Computed values

At the DFT (PBEsol) level, the band of the twist of SiH2 bonded to Cl and Si (one mode per cell) at the reacting site after the step SiH2Cl2(g) → SiH2Cl* + Cl* (at two bonded surface atoms (bare Si and bare Si)) on otherwise H-covered Si(110) (1.3 nm² cell) (remark: not checked against measurements; the product may have lower forms; rough, from few k-points) shows an infrared intensity (per cell, summed over both in-plane directions) of 58 km/mol.
According to r2SCAN+rVV10, the band of the Si-N stretch of NH2 bonded to Hf and Si (mixed with the motion of the slab's own bonds; one mode per cell) at the reacting site after the step N-H* + Hf(NEtMe)4 → N-Hf(NEtMe)3* + HNEtMe on α-cristobalite SiO$_{2}$(101) with a surface NH$_{2}$ density of 4.9 nm⁻² (supercell cross-section 1.6 nm²) (remark: not checked against measurements; one of several forms of this termination; the product may have lower forms; less sure, as it couples to atoms that were held) has an infrared intensity (per cell, field normal to the surface) of 75 km/mol.